LDA predicts that trigonal SnPbSSe (P3m1, trigonal) (in the ZnPbSSe lattice) has a DOS within ~0.2 eV of E_F of 0.212 states/eV per atom and an average electron speed at the Fermi level of 3.690 10⁵ m/s.
PBE gives tetragonal WSiAs (P4/nmm, tetragonal) (in the NbSiAs lattice) a DOS within ~0.2 eV of E_F of 0.530 states/eV per atom.
PBE predicts that NbMo3N4 (P-6m2) (+2% biaxial strain in the (10-10) plane, other dimensions held) has a DOS within ~0.2 eV of E_F of 0.366 states/eV per atom.
r²SCAN gives tetragonal TaNbCN (P4/mmm, tetragonal) (uniaxial ε_[001] = +4.5%, ε_⊥ = 0) a DOS within ~0.2 eV of E_F of 0.392 states/eV per atom, an average electron speed at the Fermi level of 8.294 10⁵ m/s, an E_strained − E_unstrained of 39.65 meV atom⁻¹ and a uniaxial normal stress (compression negative) of 23.91 GPa.
PBE gives tetragonal Pb₂ZnS₂Te (I4mm, tetragonal) (under 1.5 GPa) a DOS within ~0.2 eV of E_F of 0.207 states/eV per atom.
PBE predicts that AlCu (R-3m) has a DOS within ~0.2 eV of E_F of 0.328 states/eV per atom and an average electron speed at the Fermi level of 9.525 10⁵ m/s.
optB86b-vdW gives orthorhombic Ta₂Nb₂AsP₃ (Pmm2, orthorhombic) (ε_[100] = -1.2%, uniaxial) (remark: doubtful: the k-mesh, or the interpolation on it, may be too coarse) a DOS within ~0.2 eV of E_F of 0.123 states/eV per atom.
PBE predicts that Si (I4/mmm) (started as Immm) has a DOS within ~0.2 eV of E_F of 0.409 states/eV per atom, an average electron speed at the Fermi level of 17.64 10⁵ m/s and a relative energy (diamond lattice taken as zero) of 476.1 meV atom⁻¹.
r²SCAN gives Ti2CGe (P63/mmc) (on the lattice of Ti2CSn) a DOS within ~0.2 eV of E_F of 0.474 states/eV per atom.
WC predicts that rhombohedral TiVN₂ (R3̄m, rhombohedral) has a DOS within ~0.2 eV of E_F of 0.556 states/eV per atom and an average electron speed at the Fermi level of 4.628 10⁵ m/s.
PBEsol gives orthorhombic TlGaSTe (Fmmm, orthorhombic) a DOS within ~0.2 eV of E_F of 0.242 states/eV per atom.
PBE gives tetragonal NbTaW₂ (P4/mmm, tetragonal) a DOS within ~0.2 eV of E_F of 0.648 states/eV per atom and an average electron speed at the Fermi level of 7.029 10⁵ m/s.
SCAN predicts that Ti4H5 (P-42m) (+1.5% biaxial strain in the (001) plane) has a DOS within ~0.2 eV of E_F of 0.529 states/eV per atom.
r2SCAN+SOC predicts that tetragonal BaFe2As2 (I4/mmm) (+1.6% uniaxial strain along [001], other dimensions held) has a DOS within ~0.2 eV of E_F of 0.606 states/eV per atom.
PBE gives 1T-GeSe₂ (P3̄m1, trigonal) (in the SnSe₂ lattice) (remark: doubtful) a DOS within ~0.2 eV of E_F of 0.361 states/eV per atom.
PW91 gives cubic Si₄GeC₃ (P4̄3m, cubic) (ε_[111] = +1%, uniaxial) (remark: doubtful) a DOS within ~0.2 eV of E_F of 0.103 states/eV per atom.
PBE predicts that rhombohedral Cr2Se3 (R-3) (remark: doubtful) has a DOS within ~0.2 eV of E_F of 0.154 states/eV per atom and a DOS spin polarization near E_F of 98.96 %.
PBEsol predicts that orthorhombic RuCo₂Cu (Imm2, orthorhombic) (ε_[010] = -4.5%, uniaxial) has a DOS within ~0.2 eV of E_F of 1.270 states/eV per atom, an average electron speed at the Fermi level of 2.131 10⁵ m/s, a DOS spin polarization near E_F of -2.73 %, a maximum local spin moment of 1.141 μ_B and a uniaxial normal stress (compression negative) of -15.54 GPa.
LDA gives monoclinic Bi₂SbGaTe₆ (Cm, monoclinic) (+1.5% biaxial strain parallel to (100)) (remark: doubtful) a DOS within ~0.2 eV of E_F of 0.152 states/eV per atom.
PW91 predicts that a free-standing 2D crystal of TaSnSe₄ (+3% uniaxial strain along the shortest lattice vector) has a DOS within ~0.2 eV of E_F of 0.448 states/eV per atom.
r²SCAN predicts that cubic NiSi₂ (Fm3̄m, cubic) has a DOS within ~0.2 eV of E_F of 0.271 states/eV per atom, an average electron speed at the Fermi level of 6.647 10⁵ m/s, a polycrystalline shear modulus in the Voigt-Reuss-Hill approximation of 59.82 GPa, a VRH Young's modulus of 160.0 GPa, an elastic modulus C11 of 208.0 GPa and an elastic modulus C12 of 142.0 GPa.
r²SCAN gives tetragonal BaFe₂P₂ (I4/mmm, tetragonal) (-3% biaxial strain parallel to (100)) a DOS within ~0.2 eV of E_F of 0.460 states/eV per atom.
PBEsol predicts that Ga2AlN2As (P3m1) (+3.6% uniaxial strain along [11-20]) has a DOS within ~0.2 eV of E_F of 0.146 states/eV per atom, an E_strained − E_unstrained of 5.713 meV atom⁻¹ and a uniaxial normal stress (compression negative) of 4.053 GPa.
PBEsol gives a free-standing 2D crystal of NdLaS₆ a DOS within ~0.2 eV of E_F of 0.618 states/eV per atom, a DOS spin polarization near E_F of 71.77 % and a maximum local spin moment of 2.872 μ_B.
PBEsol predicts that tetragonal YbTiWO₆ (P4mm, tetragonal) (in the YbHfWO₆ lattice) (remark: 4f levels left out) has a DOS within ~0.2 eV of E_F of 0.779 states/eV per atom.
PBE predicts that Nb2C (P-3m1) (at 3 GPa) has a DOS within ~0.2 eV of E_F of 0.455 states/eV per atom, an average electron speed at the Fermi level of 2.996 10⁵ m/s, an ω_p (basal plane) of 2.982 eV, a direction-averaged resistivity scaling figure of merit (ρ_0λ) of 21.30 10⁻¹⁶ Ω m², a bulk resistivity × MFP, basal plane of 21.89 10⁻¹⁶ Ω m² and a bulk resistivity × MFP, c direction of 20.23 10⁻¹⁶ Ω m².
LDA gives rhombohedral InAlPSb (R3m, rhombohedral) (+4.5% biaxial strain parallel to (0001)) (remark: doubtful) a DOS within ~0.2 eV of E_F of 0.050 states/eV per atom.
PBEsol gives rhombohedral CuGaTe₂ (R3m, rhombohedral) (in the CuAlTe₂ lattice) a DOS within ~0.2 eV of E_F of 0.182 states/eV per atom and an average electron speed at the Fermi level of 4.286 10⁵ m/s.
LDA predicts that cubic TiCo (Pm3̄m, cubic) (-3% biaxial strain parallel to (001)) (remark: not the ground state) has a DOS within ~0.2 eV of E_F of 1.281 states/eV per atom, an average electron speed at the Fermi level of 3.071 10⁵ m/s, a maximum local spin moment of 0.000 μ_B and a mean in-plane stress σ_∥ (positive = tensile) of -3.373 GPa.
PBEsol gives orthorhombic MoAg (Cmmm, orthorhombic) (ε_[001] = +1%, uniaxial) a DOS within ~0.2 eV of E_F of 0.729 states/eV per atom.
LDA predicts that fluorite-type CoSi₂ (Fm3̄m, cubic) (under 3 GPa) has a DOS within ~0.2 eV of E_F of 0.344 states/eV per atom and an average electron speed at the Fermi level of 7.505 10⁵ m/s.
PBEsol predicts that RuCo3Si4 (R3) (+1% biaxial strain in the (0001) plane) has a DOS within ~0.2 eV of E_F of 0.614 states/eV per atom, a DOS spin polarization near E_F of -45.61 % and a maximum local spin moment of 0.273 μ_B.